{"compound": "hydroxylated α-cristobalite SiO2(101) (single silanols, 4.9 OH/nm²)", "system": "band of the bend of OH bonded to Si (the highest in wavenumber of 3 such; one mode per cell) at the reacting site after the step O-Ru(C5H5)(CO)2* + H2O → O-Ru(OH)(CO)2* + CpH (earlier: RuCpEt(CO)2 binds at O-H and loses Et as C2H6), slab model with a cell area of 1.6 nm²", "method": "PBEsol", "remark": "such values missed their lab check in r2SCAN+rVV10; the product may have lower forms", "harmonic wavenumber [cm-1]": 1258}